Relaxed structures from a DFT study of Pb on Al's site in Al2SbAs (P-4m2)

They can include metastable forms and reference structures, such as a clean host or a free molecule. Learned potentials proposed many of the starting structures, and made any amorphous part.

A periodic cell (Al23As12PbSb12, charge +1), relaxed in r2SCAN+rVV10:
48
Lattice="-4.1789 -8.3578 -5.9181 4.1789 -8.3578 5.9181 -8.3578 4.1789 5.9181" pbc="T T T"
As -6.434 -6.265 -2.837
Al -2.148 -12.548 -1.651
Al -6.277 -8.401 -1.561
Al -2.069 -8.403 -1.555
Al -6.286 -4.131 -1.562
Al -2.077 -4.138 -1.554
Sb -4.18 -12.535 0.004
Sb -4.172 -8.35 0.007
Sb -8.377 -4.176 0.024
Sb -4.178 -4.178 0.006
Pb -0.003 -14.629 1.546
Al -4.184 -10.443 1.586
Al -0.015 -10.411 1.63
Al -8.342 -6.276 1.596
Al -4.168 -6.262 1.595
Al -0.018 -6.27 1.595
Al -8.298 -2.08 1.596
Al -4.168 -2.092 1.598
Al 0.002 -2.124 1.632
As -6.273 -10.446 2.938
As -6.253 -6.255 2.947
As -2.107 -10.441 2.961
As -10.433 -6.263 2.951
As -2.09 -6.267 2.962
As -6.238 -2.088 2.972
As -2.088 -2.094 2.964
As -10.288 -2.091 3.085
Al -6.221 -12.535 4.266
Al -6.213 -8.355 4.27
Al -2.094 -8.351 4.316
Al 2.025 -8.356 4.267
Al -6.254 -4.179 4.316
Al -2.087 -4.184 4.318
Al -6.264 0 4.319
Sb -8.363 -8.18 5.78
Sb -8.365 3.997 5.777
Sb -4.176 -8.358 5.923
Sb -0.006 -8.368 5.92
Sb -8.327 -4.176 5.933
Sb -4.172 -4.179 5.915
Sb -8.336 -0.003 5.936
Sb -4.19 -0.004 5.932
Al -4.192 -6.263 7.498
Al -0.06 -6.275 7.49
Al -4.187 -2.098 7.504
As -6.272 -6.281 8.867
As -2.116 -6.282 8.868
As -6.277 -2.095 8.851

A periodic cell (Al23As12PbSb12, charge -1), relaxed in r2SCAN+rVV10:
48
Lattice="-4.1789 -8.3578 -5.9181 4.1789 -8.3578 5.9181 -8.3578 4.1789 5.9181" pbc="T T T"
Pb -4.16 -6.332 -3.955
As -6.791 -6.273 -2.816
Al -2.083 -12.543 -1.626
Al -6.372 -8.364 -1.622
Al -1.965 -8.349 -1.555
Al -6.401 -4.178 -1.622
Al -1.995 -4.173 -1.544
Sb -4.189 -8.332 -0.113
Sb -4.208 -4.208 -0.113
Sb -8.407 -4.138 0.045
Al -4.227 -10.433 1.497
Al -4.19 -6.266 1.524
Al -4.077 -2.121 1.508
Al -0.036 -10.537 1.587
Al -8.327 -6.262 1.591
Al 0.006 -6.288 1.583
Al -8.15 -2.056 1.6
Al 0.1 -2.042 1.589
As -6.276 -10.462 2.916
As -2.161 -10.466 2.892
As -6.233 -6.272 2.941
As -2.108 -6.268 2.901
As -6.082 -2.103 2.935
As -2.025 -2.074 2.896
As 2.015 -10.504 2.956
As 2.071 -6.29 2.965
As -10.389 -6.236 2.983
As -9.919 -2.07 3.193
Al -2.12 -8.37 4.246
Al -6.267 -12.557 4.27
Al -6.267 -8.383 4.286
Al 2.07 -8.393 4.279
Al -6.237 -4.181 4.298
Al -2.094 -4.166 4.253
Al -6.255 -0.021 4.3
Sb -0.032 -8.378 5.849
Sb -8.353 -8.389 5.858
Sb -4.175 -8.364 5.887
Sb -4.157 -4.197 5.904
Sb -0.022 -4.199 5.865
Sb -8.279 -4.24 5.98
Sb -8.293 0.018 5.983
Sb -4.204 -0.032 5.966
Al -0.225 -6.298 7.439
Al -4.292 -6.289 7.496
Al -4.215 -2.128 7.524
As -2.232 -6.302 8.85
Sb -4.181 -4.229 11.732

A periodic cell (Al23As12PbSb12, atomic moments summing to 0.5 μB), relaxed in r2SCAN+rVV10:
48
Lattice="-4.1789 -8.3578 -5.9181 4.1789 -8.3578 5.9181 -8.3578 4.1789 5.9181" pbc="T T T"
As -6.6 -6.266 -2.805
Al -2.128 -12.537 -1.653
Al -6.318 -8.382 -1.566
Al -2.026 -8.373 -1.552
Al -6.335 -4.146 -1.573
Al -2.039 -4.149 -1.55
Sb -8.379 -8.367 0.046
Sb -4.174 -8.334 -0.033
Sb -8.393 -4.15 0.041
Sb -4.186 -4.185 -0.039
Al -0.03 -10.473 1.594
Al -4.196 -10.435 1.553
Al -8.339 -6.259 1.605
Al -4.173 -6.254 1.576
Al -0.014 -6.273 1.587
Al -8.223 -2.063 1.61
Al -4.119 -2.102 1.571
Al 0.038 -2.069 1.6
Pb 0 -14.64 1.72
As -2.124 -10.45 2.936
As 2.044 -10.481 2.943
As -6.27 -10.449 2.928
As -6.24 -6.254 2.948
As -2.094 -6.265 2.947
As 2.066 -6.278 2.943
As -2.053 -2.081 2.947
As -10.429 -6.237 2.961
As -6.161 -2.089 2.966
As -10.123 -2.078 3.135
Al -6.243 -12.539 4.271
Al -6.234 -8.362 4.275
Al -2.098 -8.359 4.296
Al 2.037 -8.373 4.262
Al -6.244 -4.177 4.316
Al -2.082 -4.174 4.302
Al -6.258 -0.002 4.32
Sb -8.365 -8.259 5.783
Sb -4.175 -8.36 5.911
Sb -0.01 -8.37 5.9
Sb -4.162 -4.183 5.917
Sb -0.001 -4.186 5.907
Sb -8.308 -4.198 5.954
Sb -8.319 0.013 5.96
Al -4.239 -6.272 7.502
Al -0.131 -6.284 7.481
Al -4.203 -2.109 7.523
As -2.168 -6.287 8.865
Sb -4.193 -4.295 11.692

A periodic cell (Al23As12PbSb12, charge -1), relaxed in r2SCAN+rVV10 with forces of up to 0.15 eV/Å left:
48
Lattice="-4.1789 -8.3578 -5.9181 4.1789 -8.3578 5.9181 -8.3578 4.1789 5.9181" pbc="T T T"
Pb -4.049 -6.302 -3.967
As -6.697 -6.264 -2.888
Al -2.081 -12.537 -1.624
Al -6.363 -8.335 -1.629
Al -6.389 -4.187 -1.633
Al -1.955 -8.358 -1.53
Al -1.978 -4.15 -1.527
Sb -4.188 -8.324 -0.105
Sb -4.2 -4.193 -0.113
Sb -8.404 -4.135 0.021
Al -4.212 -10.425 1.502
Al -4.18 -6.252 1.52
Al -4.068 -2.103 1.508
Al -0.009 -10.523 1.603
Al 0.013 -6.271 1.583
Al -8.334 -6.246 1.583
Al -8.16 -2.059 1.582
Al 0.1 -2.028 1.608
As -2.144 -10.46 2.9
As -6.27 -10.444 2.914
As -6.233 -6.254 2.927
As -2.102 -6.26 2.905
As -6.082 -2.089 2.921
As -2.027 -2.061 2.912
As 2.048 -10.487 2.969
As 2.086 -6.276 2.956
As -10.384 -6.225 2.989
As -9.789 -2.068 3.307
Al -6.282 -12.541 4.275
Al -6.264 -8.356 4.279
Al -2.112 -8.363 4.253
Al 2.08 -8.369 4.287
Al -6.243 -4.164 4.293
Al -2.086 -4.157 4.259
Al -6.265 -0.011 4.298
Sb -8.349 -8.352 5.848
Sb -0.025 -8.361 5.85
Sb -4.175 -8.356 5.883
Sb -4.16 -4.18 5.893
Sb -0.016 -4.186 5.867
Sb -4.203 -0.007 5.947
Sb -8.266 -4.234 5.999
Sb -8.281 0.046 6.003
Al -4.271 -6.274 7.485
Al -0.206 -6.282 7.45
Al -4.202 -2.103 7.503
As -2.219 -6.283 8.852
Sb -4.182 -4.221 11.748

A periodic cell (Al47As24PbSb24, charge +1), relaxed in r2SCAN+rVV10:
96
Lattice="0 8.3578 11.8363 8.3578 -12.5367 0 8.3578 12.5367 0" pbc="T T T"
Sb 4.178 -4.179 0.001
Sb 12.536 -4.178 0.001
Sb 4.181 -0.003 0.005
Sb 12.533 -0.001 0.006
Sb 4.183 4.181 0.003
Sb 12.529 4.181 0.002
Pb 8.358 -10.449 1.522
Al 8.356 -6.201 1.638
Al 4.186 -2.094 1.597
Al 8.357 -2.076 1.6
Al 12.529 -2.093 1.596
Al 4.239 2.09 1.586
Al 8.357 2.09 1.592
Al 12.475 2.091 1.587
Al 4.185 6.273 1.594
Al 8.356 6.255 1.597
Al 12.527 6.272 1.594
Al 8.357 10.377 1.641
As 6.257 -6.258 2.962
As 10.455 -6.259 2.961
As 6.269 -2.087 2.961
As 10.445 -2.088 2.962
As 6.292 2.088 2.971
As 10.421 2.087 2.971
As 6.268 6.266 2.958
As 10.444 6.266 2.958
As 6.257 10.437 2.965
As 10.456 10.437 2.965
As 2.24 2.089 3.078
As 14.474 2.088 3.076
Al 6.262 -4.169 4.329
Al 10.446 -4.17 4.329
Al 6.273 -0.005 4.326
Al 10.441 -0.005 4.325
Al 6.278 4.182 4.32
Al 10.436 4.181 4.319
Al 6.268 8.346 4.33
Al 10.442 8.346 4.33
Al 2.105 -0.048 4.366
Al 14.608 -0.048 4.365
Al 2.102 4.227 4.361
Al 14.61 4.226 4.358
Sb 8.355 -4.181 5.916
Sb 4.2 -0.006 5.937
Sb 8.358 -0.002 5.922
Sb 12.515 -0.006 5.938
Sb 4.2 4.183 5.922
Sb 8.358 4.184 5.92
Sb 12.515 4.185 5.922
Sb 4.178 8.352 5.917
Sb 8.355 8.356 5.922
Sb 12.532 8.351 5.918
Sb 8.357 12.538 5.924
Sb 8.355 16.71 5.92
Al 8.357 -6.267 7.508
Al 8.357 -2.093 7.506
Al 4.167 2.096 7.511
Al 8.357 2.092 7.506
Al 12.548 2.098 7.511
Al 4.197 6.268 7.514
Al 8.356 6.269 7.519
Al 12.517 6.267 7.515
Al 4.184 10.435 7.517
Al 8.356 10.444 7.516
Al 12.529 10.435 7.517
Al 8.357 14.626 7.52
As 6.269 -2.094 8.87
As 10.444 -2.094 8.87
As 6.26 2.106 8.861
As 10.454 2.106 8.86
As 2.098 6.251 8.858
As 6.272 6.273 8.885
As 10.439 6.272 8.884
As 14.616 6.25 8.857
As 6.268 10.447 8.88
As 10.444 10.446 8.879
As 6.27 14.626 8.879
As 10.444 14.626 8.879
Al 6.213 0.008 10.194
Al 10.498 0.009 10.194
Al 2.093 4.175 10.24
Al 6.262 4.184 10.242
Al 10.451 4.184 10.242
Al 14.619 4.175 10.241
Al 2.14 8.344 10.196
Al 14.572 8.344 10.196
Al 6.27 8.36 10.242
Al 10.443 8.36 10.242
Al 6.27 12.536 10.238
Al 10.441 12.535 10.236
Sb 8.356 0.207 11.707
Sb 8.356 20.68 11.707
Sb 8.357 4.203 11.83
Sb 8.357 8.362 11.835
Sb 8.356 12.534 11.832
Sb 8.357 16.69 11.828

A periodic cell (Al47As24PbSb24, charge -1), relaxed in r2SCAN+rVV10:
96
Lattice="0 8.3578 11.8363 8.3578 -12.5367 0 8.3578 12.5367 0" pbc="T T T"
Sb 8.367 -4.171 0.013
Sb 8.362 0.013 0.013
Al 8.366 -6.289 1.574
Al 4.193 -2.077 1.593
Al 8.369 -2.079 1.602
Al 12.543 -2.079 1.589
Al 4.331 2.094 1.587
Al 8.363 2.097 1.597
Al 12.403 2.093 1.589
Al 4.191 6.267 1.582
Al 8.365 6.253 1.582
Al 12.541 6.267 1.582
Al 8.365 10.447 1.579
Pb 8.361 -10.466 1.921
As 6.272 -6.274 2.948
As 10.459 -6.273 2.948
As 6.278 -2.085 2.966
As 10.459 -2.084 2.966
As 6.352 2.09 2.97
As 10.375 2.092 2.965
As 6.278 6.269 2.953
As 10.451 6.271 2.951
As 6.272 10.462 2.956
As 10.458 10.466 2.952
As 2.569 2.101 3.189
As 14.154 2.098 3.201
Al 6.274 -4.186 4.316
Al 10.459 -4.185 4.315
Al 6.283 0.005 4.334
Al 10.453 0.007 4.332
Al 6.284 4.179 4.321
Al 10.445 4.181 4.318
Al 6.276 8.366 4.311
Al 10.457 8.37 4.309
Al 2.186 -0.001 4.358
Al 14.549 -0.006 4.36
Al 2.181 4.201 4.351
Al 14.552 4.201 4.354
Sb 8.368 -8.366 5.853
Sb 8.367 -4.179 5.911
Sb 8.37 -0.006 5.933
Sb 8.365 4.188 5.923
Sb 4.191 8.354 5.916
Sb 8.368 8.365 5.908
Sb 12.54 8.356 5.916
Sb 8.369 12.565 5.857
Sb 4.229 -0.03 5.979
Sb 12.504 -0.038 5.982
Sb 4.233 4.22 5.957
Sb 12.495 4.22 5.957
Al 8.366 -6.289 7.485
Al 8.366 -2.099 7.526
Al 4.191 2.106 7.506
Al 8.366 2.095 7.521
Al 12.542 2.104 7.503
Al 4.229 6.281 7.538
Al 8.365 6.279 7.514
Al 12.502 6.281 7.538
Al 12.568 10.424 7.547
Al 8.367 10.477 7.479
Al 8.366 14.639 7.478
Al 4.162 10.42 7.55
As 2.111 6.251 8.847
As 14.619 6.252 8.845
As 6.288 -2.113 8.9
As 10.442 -2.113 8.9
As 6.266 2.101 8.877
As 10.465 2.1 8.874
As 6.3 6.289 8.903
As 10.429 6.288 8.902
As 6.286 10.454 8.867
As 10.446 10.453 8.868
As 6.283 14.636 8.852
As 10.449 14.635 8.853
Al 6.271 0.001 10.23
Al 10.459 0.002 10.23
Al 2.094 4.178 10.229
Al 6.281 4.184 10.247
Al 10.45 4.183 10.245
Al 14.634 4.18 10.227
Al 2.097 8.324 10.227
Al 14.633 8.323 10.228
Al 6.286 8.374 10.25
Al 6.277 12.553 10.219
Al 10.453 12.552 10.221
Al 10.439 8.372 10.25
Sb 8.365 0.032 11.765
Sb 4.182 4.189 11.831
Sb 12.549 4.185 11.83
Sb 4.188 8.365 11.827
Sb 12.539 8.366 11.826
Sb 4.198 12.535 11.822
Sb 8.365 12.526 11.816
Sb 12.533 12.533 11.823
Sb 8.364 16.7 11.831
Sb 8.366 20.814 11.751

A periodic cell (Al47As24PbSb24, atomic moments summing to 0.5 μB), relaxed in r2SCAN+rVV10:
96
Lattice="0 8.3578 11.8363 8.3578 -12.5367 0 8.3578 12.5367 0" pbc="T T T"
Sb 4.178 -4.174 0
Sb 8.358 -4.156 0.01
Sb 4.185 0.004 0.001
Sb 8.358 0.013 0.011
Sb 12.533 0.003 0
Sb 8.359 8.336 0.001
Al 8.357 -6.248 1.6
Al 4.187 -2.086 1.596
Al 8.361 -2.071 1.605
Al 12.535 -2.086 1.595
Al 4.289 2.092 1.594
Al 8.36 2.096 1.599
Al 12.43 2.091 1.592
Al 8.358 6.249 1.591
Al 4.184 6.269 1.589
Al 12.532 6.268 1.589
Al 8.36 10.419 1.608
Pb 8.357 -10.455 1.708
As 6.262 -6.266 2.955
As 10.452 -6.267 2.955
As 6.27 -2.086 2.966
As 10.451 -2.086 2.966
As 6.324 2.089 2.978
As 10.394 2.088 2.976
As 6.27 6.268 2.956
As 10.445 6.27 2.956
As 6.264 10.451 2.963
As 10.455 10.451 2.961
As 2.403 2.092 3.136
As 14.313 2.092 3.137
Al 6.266 -4.179 4.324
Al 10.447 -4.179 4.324
Al 6.279 -0.002 4.334
Al 10.442 -0.002 4.335
Al 6.283 4.183 4.323
Al 10.432 4.183 4.32
Al 6.269 8.357 4.321
Al 10.447 8.359 4.322
Al 2.146 -0.028 4.369
Al 14.577 -0.028 4.37
Al 2.139 4.216 4.361
Al 14.575 4.216 4.361
Sb 8.358 -8.366 5.892
Sb 8.357 -4.182 5.919
Sb 8.36 -0.003 5.936
Sb 4.218 4.203 5.941
Sb 8.36 4.188 5.93
Sb 12.497 4.201 5.94
Sb 4.181 8.353 5.917
Sb 8.358 8.363 5.917
Sb 12.535 8.352 5.919
Sb 8.362 12.55 5.897
Sb 4.217 -0.018 5.963
Sb 12.506 -0.021 5.964
Al 8.359 -6.279 7.502
Al 8.358 -2.097 7.52
Al 4.175 2.104 7.511
Al 8.36 2.095 7.52
Al 12.545 2.102 7.51
Al 4.209 6.275 7.527
Al 8.358 6.277 7.522
Al 12.506 6.273 7.526
Al 4.171 10.426 7.535
Al 12.546 10.428 7.533
Al 8.36 10.459 7.503
Al 8.36 14.631 7.506
As 6.273 -2.105 8.884
As 10.442 -2.104 8.886
As 6.258 2.106 8.869
As 10.462 2.106 8.869
As 2.104 6.253 8.855
As 6.281 6.281 8.895
As 10.434 6.282 8.896
As 14.612 6.254 8.853
As 6.274 10.448 8.876
As 10.444 10.448 8.876
As 6.274 14.632 8.871
As 10.444 14.631 8.872
Al 6.239 0.006 10.208
Al 10.477 0.007 10.209
Al 2.091 4.18 10.238
Al 6.27 4.185 10.247
Al 10.446 4.185 10.247
Al 14.626 4.181 10.237
Al 2.116 8.336 10.216
Al 14.601 8.336 10.215
Al 6.279 8.367 10.249
Al 6.271 12.542 10.229
Al 10.445 12.542 10.231
Al 10.437 8.366 10.25
Sb 8.357 0.125 11.721
Sb 8.358 20.751 11.727
Sb 12.54 4.183 11.834
Sb 4.188 12.534 11.831
Sb 8.358 12.529 11.824
Sb 12.531 12.534 11.831

A periodic cell (Al47As24PbSb24, charge -1), relaxed in r2SCAN+rVV10:
96
Lattice="0 8.3578 11.8363 8.3578 -12.5367 0 8.3578 12.5367 0" pbc="T T T"
Sb 4.179 -4.171 0.004
Sb 8.365 -4.167 0.027
Sb 12.547 -4.173 0
Sb 8.37 0.01 0.02
Sb 8.366 8.346 0.007
Al 8.369 -6.286 1.579
Al 4.193 -2.079 1.595
Al 8.368 -2.075 1.611
Al 12.546 -2.08 1.595
Al 4.338 2.095 1.598
Al 8.391 2.1 1.587
Al 12.417 2.093 1.599
Al 4.193 6.266 1.587
Al 8.367 6.256 1.59
Al 12.544 6.266 1.587
Al 8.373 10.449 1.586
Pb 8.439 -10.486 1.91
As 6.273 -6.269 2.955
As 10.461 -6.263 2.955
As 6.273 -2.084 2.973
As 10.459 -2.085 2.973
As 6.382 2.086 2.962
As 10.386 2.089 2.979
As 6.277 6.268 2.961
As 10.454 6.27 2.959
As 6.276 10.458 2.96
As 10.463 10.462 2.967
As 14.206 2.095 3.184
As 2.657 2.112 3.293
Al 6.272 -4.185 4.323
Al 10.46 -4.182 4.328
Al 6.284 0.006 4.338
Al 10.449 0.003 4.34
Al 6.281 4.172 4.321
Al 10.445 4.181 4.324
Al 6.273 8.365 4.318
Al 10.459 8.366 4.319
Al 2.193 -0.013 4.38
Al 14.551 -0.006 4.358
Al 2.187 4.225 4.375
Al 14.552 4.198 4.352
Sb 8.362 -8.36 5.866
Sb 8.364 -4.179 5.922
Sb 8.366 -0.005 5.946
Sb 8.363 4.188 5.931
Sb 4.191 8.357 5.931
Sb 8.366 8.368 5.915
Sb 12.543 8.356 5.926
Sb 8.364 12.555 5.868
Sb 4.241 -0.042 6.001
Sb 12.504 -0.032 5.982
Sb 4.243 4.229 5.984
Sb 12.499 4.218 5.961
Al 8.37 -6.286 7.492
Al 8.37 -2.101 7.532
Al 4.193 2.103 7.514
Al 8.37 2.095 7.526
Al 12.546 2.102 7.509
Al 8.369 6.281 7.516
Al 12.514 6.282 7.541
Al 8.37 10.473 7.488
Al 8.37 14.636 7.482
Al 4.237 6.294 7.562
Al 4.166 10.423 7.554
Al 12.576 10.414 7.562
As 6.294 -2.113 8.91
As 10.445 -2.111 8.909
As 6.27 2.106 8.883
As 10.468 2.101 8.879
As 14.625 6.249 8.852
As 2.109 6.255 8.858
As 6.312 6.294 8.917
As 10.434 6.284 8.902
As 10.448 10.448 8.876
As 6.287 10.451 8.874
As 6.287 14.635 8.861
As 10.447 14.635 8.864
Al 6.273 0.003 10.235
Al 10.456 0.005 10.235
Al 2.093 4.181 10.234
Al 14.638 4.178 10.233
Al 2.089 8.325 10.237
Al 14.632 8.322 10.231
Al 6.278 12.549 10.223
Al 10.453 12.548 10.224
Al 6.282 4.186 10.256
Al 10.447 4.182 10.251
Al 6.291 8.376 10.26
Al 10.444 8.365 10.252
Sb 8.364 0.04 11.773
Sb 4.186 8.367 11.835
Sb 12.54 8.364 11.834
Sb 4.197 12.534 11.827
Sb 8.365 12.538 11.821
Sb 12.533 12.533 11.828
Sb 8.357 20.811 11.758

A periodic cell (Al23As12PbSb12, charge +1), relaxed in HSE06:
48
Lattice="-4.1789 -8.3578 -5.9181 4.1789 -8.3578 5.9181 -8.3578 4.1789 5.9181" pbc="T T T"
As -6.414 -6.266 -2.852
Al -2.143 -12.545 -1.642
Al -6.278 -8.397 -1.558
Al -2.071 -8.399 -1.555
Al -6.284 -4.135 -1.559
Al -2.08 -4.138 -1.554
Sb -4.173 -8.349 0.004
Sb -8.376 -4.174 0.021
Sb -4.18 -4.177 0.005
Pb -0.001 -14.628 1.549
Al -4.183 -10.443 1.581
Al -0.017 -10.412 1.621
Al -8.345 -6.273 1.592
Al -4.168 -6.261 1.589
Al -0.013 -6.271 1.593
Al -8.302 -2.082 1.591
Al -4.167 -2.091 1.594
Al 0.002 -2.125 1.621
As 2.081 -10.46 2.948
As -6.271 -10.447 2.942
As -6.253 -6.256 2.945
As -2.106 -10.443 2.962
As -10.438 -6.262 2.951
As -2.089 -6.269 2.961
As -6.24 -2.089 2.969
As -2.085 -2.092 2.963
As -10.305 -2.089 3.073
Al -6.224 -12.537 4.274
Al -6.217 -8.354 4.276
Al -2.095 -8.352 4.321
Al 2.029 -8.359 4.276
Al -6.253 -4.18 4.32
Al -2.087 -4.184 4.32
Al -6.261 -0.001 4.323
Sb -8.362 -8.2 5.793
Sb -8.365 4.019 5.791
Sb -4.178 -8.359 5.924
Sb -0.006 -8.367 5.919
Sb -8.331 -4.174 5.93
Sb -4.171 -4.179 5.916
Sb -0.002 -4.178 5.92
Sb -8.339 -0.007 5.932
Sb -4.189 -0.005 5.936
Al -4.192 -6.263 7.498
Al -0.054 -6.275 7.485
Al -4.187 -2.098 7.504
As -2.111 -6.281 8.867
As -6.276 -2.095 8.861

A periodic cell (Al23As12PbSb12, net moment 1 μB), relaxed in HSE06:
48
Lattice="-4.1789 -8.3578 -5.9181 4.1789 -8.3578 5.9181 -8.3578 4.1789 5.9181" pbc="T T T"
As -6.596 -6.265 -2.811
Al -2.122 -12.533 -1.643
Al -6.32 -8.379 -1.565
Al -6.336 -4.15 -1.567
Al -2.024 -8.373 -1.55
Al -2.039 -4.149 -1.547
Sb -4.176 -8.339 -0.035
Sb -8.393 -4.15 0.04
Sb -4.185 -4.182 -0.037
Al -0.026 -10.466 1.591
Al -4.196 -10.438 1.551
Al -8.342 -6.259 1.598
Al -4.171 -6.256 1.565
Al -0.007 -6.271 1.587
Al -8.23 -2.066 1.607
Al -4.124 -2.096 1.567
Al 0.034 -2.075 1.595
Pb 0.001 -14.641 1.715
As -2.122 -10.454 2.938
As 2.047 -10.479 2.945
As -6.27 -10.448 2.934
As -6.24 -6.254 2.941
As -2.093 -6.266 2.945
As -2.058 -2.079 2.947
As 2.072 -6.277 2.951
As -10.432 -6.238 2.958
As -6.167 -2.09 2.966
As -10.125 -2.078 3.135
Al -6.245 -12.541 4.279
Al -6.237 -8.357 4.28
Al -2.101 -8.36 4.298
Al 2.042 -8.374 4.272
Al -6.243 -4.178 4.319
Al -2.084 -4.174 4.303
Al -6.256 -0.001 4.324
Sb -8.363 -8.258 5.789
Sb -4.176 -8.361 5.911
Sb -0.014 -8.367 5.896
Sb -4.163 -4.182 5.917
Sb -0.004 -4.186 5.903
Sb -8.31 -4.193 5.954
Sb -8.321 0.009 5.957
Sb -4.198 -0.012 5.962
Al -4.235 -6.274 7.5
Al -0.129 -6.282 7.477
Al -4.201 -2.107 7.518
As -2.164 -6.286 8.865
Sb -4.191 -4.298 11.697

A periodic cell (Al23As12PbSb12, charge -1), relaxed in HSE06:
48
Lattice="-4.1789 -8.3578 -5.9181 4.1789 -8.3578 5.9181 -8.3578 4.1789 5.9181" pbc="T T T"
Pb -4.16 -6.326 -3.988
As -6.787 -6.275 -2.821
Al -2.088 -12.543 -1.625
Al -6.371 -8.358 -1.614
Al -1.964 -8.346 -1.555
Al -6.396 -4.187 -1.618
Al -1.989 -4.178 -1.543
Sb -4.185 -8.336 -0.106
Sb -4.201 -4.204 -0.108
Sb -8.4 -4.14 0.043
Al -4.222 -10.437 1.498
Al -4.187 -6.266 1.52
Al -4.083 -2.117 1.511
Al -0.03 -10.527 1.583
Al -8.333 -6.26 1.587
Al 0.008 -6.287 1.58
Al -8.154 -2.063 1.601
Al 0.088 -2.052 1.587
As -6.274 -10.462 2.918
As -2.155 -10.47 2.897
As -6.234 -6.272 2.934
As -2.106 -6.271 2.903
As -6.087 -2.103 2.939
As -2.034 -2.074 2.907
As 2.023 -10.502 2.958
As 2.074 -6.292 2.963
As -10.398 -6.235 2.979
As -9.916 -2.071 3.193
Al -6.267 -12.557 4.279
Al -6.265 -8.38 4.289
Al -2.117 -8.373 4.252
Al 2.065 -8.392 4.286
Al -6.239 -4.184 4.301
Al -2.092 -4.17 4.26
Al -6.255 -0.018 4.305
Sb -8.359 -8.366 5.844
Sb -4.174 -8.372 5.886
Sb -0.035 -8.374 5.856
Sb -4.161 -4.196 5.902
Sb -0.022 -4.199 5.867
Sb -8.283 -4.234 5.978
Sb -8.294 0.015 5.981
Sb -4.204 -0.029 5.965
Al -0.226 -6.294 7.444
Al -4.289 -6.293 7.488
Al -4.212 -2.123 7.517
As -2.236 -6.3 8.851
Sb -4.186 -4.247 11.725

A periodic cell (Al23As12PbSb12, charge +1), relaxed in DD-RSH-CAM:
48
Lattice="-4.1789 -8.3578 -5.9181 4.1789 -8.3578 5.9181 -8.3578 4.1789 5.9181" pbc="T T T"
As -6.418 -6.266 -2.849
Al -2.144 -12.545 -1.643
Al -6.278 -8.398 -1.558
Al -2.07 -8.4 -1.556
Al -6.285 -4.135 -1.559
Al -2.079 -4.138 -1.554
Sb -4.173 -8.349 0.004
Sb -8.376 -4.174 0.022
Sb -4.18 -4.177 0.005
Pb -0.001 -14.628 1.549
Al -4.183 -10.443 1.581
Al -0.017 -10.412 1.622
Al -8.345 -6.273 1.593
Al -4.168 -6.261 1.59
Al -0.014 -6.271 1.594
Al -8.302 -2.082 1.592
Al -4.167 -2.091 1.594
Al 0.002 -2.124 1.622
As 2.081 -10.46 2.948
As -6.271 -10.447 2.942
As -6.253 -6.256 2.945
As -2.106 -10.443 2.962
As -10.438 -6.262 2.951
As -2.089 -6.269 2.962
As -6.239 -2.089 2.969
As -2.085 -2.092 2.963
As -10.302 -2.089 3.076
Al -6.223 -12.537 4.273
Al -6.216 -8.354 4.275
Al -2.095 -8.352 4.321
Al 2.029 -8.359 4.274
Al -6.252 -4.18 4.319
Al -2.087 -4.184 4.32
Al -6.261 -0.001 4.321
Sb -8.362 -8.194 5.789
Sb -8.365 4.013 5.787
Sb -4.178 -8.359 5.924
Sb -0.005 -8.367 5.92
Sb -8.33 -4.174 5.931
Sb -4.171 -4.179 5.916
Sb -0.002 -4.178 5.921
Sb -8.338 -0.007 5.933
Sb -4.19 -0.005 5.936
Al -4.193 -6.263 7.498
Al -0.055 -6.275 7.486
Al -4.188 -2.098 7.505
As -2.112 -6.281 8.867
As -6.276 -2.096 8.86

A periodic cell (Al23As12PbSb12, net moment 1 μB), relaxed in DD-RSH-CAM:
48
Lattice="-4.1789 -8.3578 -5.9181 4.1789 -8.3578 5.9181 -8.3578 4.1789 5.9181" pbc="T T T"
As -6.6 -6.267 -2.804
Al -2.127 -12.537 -1.645
Al -6.319 -8.382 -1.558
Al -6.334 -4.147 -1.565
Al -2.025 -8.373 -1.544
Al -2.038 -4.149 -1.542
Sb -4.174 -8.334 -0.034
Sb -8.394 -4.151 0.042
Sb -4.185 -4.185 -0.04
Al -4.195 -10.435 1.545
Al -0.03 -10.473 1.586
Al -8.339 -6.259 1.599
Al -4.172 -6.254 1.566
Al -0.015 -6.272 1.579
Al -8.224 -2.063 1.603
Al -4.118 -2.102 1.562
Al 0.037 -2.069 1.593
Pb -0.001 -14.639 1.712
As 2.044 -10.481 2.944
As -6.269 -10.45 2.928
As -2.124 -10.45 2.938
As -6.239 -6.254 2.949
As -2.095 -6.265 2.948
As 2.065 -6.278 2.943
As -2.053 -2.081 2.948
As -10.429 -6.237 2.962
As -6.16 -2.09 2.966
As -10.123 -2.079 3.135
Al -6.242 -12.539 4.28
Al -6.235 -8.362 4.281
Al -2.098 -8.359 4.305
Al 2.038 -8.373 4.27
Al -6.242 -4.177 4.324
Al -2.082 -4.174 4.31
Al -6.258 -0.002 4.326
Sb -8.365 -8.259 5.782
Sb -4.177 -8.359 5.91
Sb -0.01 -8.37 5.898
Sb -4.163 -4.183 5.918
Sb 0 -4.186 5.905
Sb -8.307 -4.198 5.954
Sb -8.319 0.013 5.958
Sb -4.202 -0.009 5.964
Al -4.239 -6.273 7.496
Al -0.131 -6.284 7.471
Al -4.203 -2.109 7.516
As -2.167 -6.286 8.865
Sb -4.192 -4.295 11.692
